Within HSE, the (100) facet of BaNiSnGe2 (I4mm) (film thickness 4.6 Å) is found to have a work function of 3.48 eV.
Within HSE, the (101) facet of Ti4IrRh (P4/mmm) (film thickness 11.6 Å) is found to have a work function of 3.33 eV.
The (110) facet of Sc4NbCo5 (P4/mmm) (film thickness 8.7 Å) was studied in HSE, where its work function equals 4.16 eV.
The (100) surface of NbRh8 (I4/mmm) (8.1 Å film) was studied in HISS, where its work function equals 4.17 eV.
Within HSE, a (11-20)-cut slab of Ta2VC2 (ca. 9 Å thick, in the ordered crystal's own setting, outermost Ta sites occupied by Nb) (remark: doubtful: the cells may be in different spin or electronic states, so their differences needn't come from the stated change) is found to have a work function of 3.47 eV.
A (001)-cut slab of Ag8Zn2Ga (thickness ≈ 12 Å, indices referred to the ordered cell) was studied in OFR2, where its work function equals 4.12 eV.
A (0001)-cut slab of NiSe (thickness ≈ 8 Å) was studied in DFT-LDA, where its work function equals 4.87 eV.
The (11-20) facet of TiV2NiSi2 (R-3m) (film thickness 3.7 Å) was studied in r²SCAN, where its work function equals 5.02 eV.
Within r²SCAN+SOC, an ultrathin sheet of AuSb2S2 (P21/m) (2-layer) (remark: doubtful) is found to have a work function of 5.28 eV.
The (001) surface of alpha-Sr2VO4 (I4/mmm) (18.9 Å film) was studied in rev-vdW-DF2 (remark: doubtful), where its work function equals 2.09 eV.
Within r²SCAN, the (010) facet of La2CoAg (P21/m) (film thickness 11.1 Å) is found to have a work function of 2.64 eV.
Within HSE, the (010) facet of NbFeGe (Pnma) (film thickness 7.6 Å) is found to have a work function of 4.44 eV.
Within r²SCAN, the (100) surface of La4Ag3Sn (I4/mmm) (5.4 Å film) is found to have a work function of 2.84 eV.
The (100) surface of VRh (Cmmm) (11.5 Å film) was studied in GGA-PBEsol, where its work function equals 4.62 eV.
Within GGA-PBEsol, the (10-10) facet of CaAg4ZnGa2 (R-3m) (film thickness 6.4 Å) is found to have a work function of 3.73 eV.
Within HSEsol, the (100) facet of CaPdCd (Pnma) (film thickness 10.8 Å) is found to have a work function of 3.98 eV.
Within GGA-PBEsol, the (110) facet of Pd2Bi (Cmc21) (film thickness 10.1 Å) is found to have a work function of 4.28 eV.
A sheet of CuNb2Se6 (C2/m) (2 layers) was studied in rVV10, where its work function equals 5.23 eV.
The (001) surface of FeB4 (Pnnm) (4.5 Å film) was studied in GGA-PBEsol, where its work function equals 5.45 eV.
Within HSE, a (11-20)-cut slab of Y3C (thickness ~7 Å, Sc replacing the outermost Y atoms) is found to have a work function of 2.84 eV.
Within GAM, the (100) facet of CaAg2Ga2 (P4/nmm) (film thickness 8.6 Å) is found to have a work function of 3.72 eV.
The (110) surface of TiW3 (Fm-3m) (4.4 Å film) was studied in HSE, where its work function equals 4.73 eV.
A (110)-cut slab of MgAg2Cu (thickness ~11 Å, Li replacing the outermost Ag atoms) was studied in DFT-LDA, where its work function equals 3.37 eV.
The (100) facet of Sr2IrO3 (Immm) (film thickness 3.6 Å) was studied in BEEF-vdW (remark: doubtful), where its work function equals 2.56 eV.
Within r²SCAN, the (101) facet of NiAlNO (P4/nmm) (film thickness 6.3 Å) is found to have a work function of 4.16 eV.
Within HISS, the (100) facet of ZrTiCu (P4/nmm) (film thickness 6.1 Å) is found to have a work function of 3.23 eV.
Within GGA-PBEsol, the (110) surface of VMo4Ir5 (P4/mmm) (5.8 Å film) is found to have a work function of 4.80 eV.
Within GGA-PBEsol, the (010) facet of Al2AsSb (R-3m) (film thickness 9.5 Å) is found to have a work function of 4.33 eV.
The (11-20) facet of MgRh3In2 (P-3m1) (film thickness 8.9 Å) was studied in r²SCAN+SOC, where its work function equals 4.42 eV.
A (111)-cut slab of Hf2Co6B (ca. 9 Å thick, in the ordered crystal's own setting, outermost Co sites occupied by Ni) was studied in HSE (remark: doubtful), where its work function equals 4.61 eV.
A neutral Te vacancy defect (site 1 of 3) in a sheet of Mo2SeTe3 (36-atom supercell) was studied in DFT-LDA (remark: doubtful), where its work function equals 4.65 eV.
Within rMS-RPBEl, the (110) surface of Ta8Au (I4/mmm) (20.4 Å film) is found to have a work function of 4.65 eV.